Calculated properties

At the DFT (LDA) level, rhombohedral Y₂SiSe (No. 166) (fixed Sc₂SiSe cell) shows an electronic DOS in a window of about ±0.2 eV centered on the Fermi energy of 0.265 states/eV per atom and an avg. Fermi velocity v_F of 4.907 10⁵ m/s.
At the DFT (LDA) level, hexagonal Cu₂Rh (No. 189) shows an electronic DOS in a window of about ±0.2 eV centered on the Fermi energy of 0.995 states/eV per atom and a maximum site-projected spin moment of 0.000 Bohr magnetons.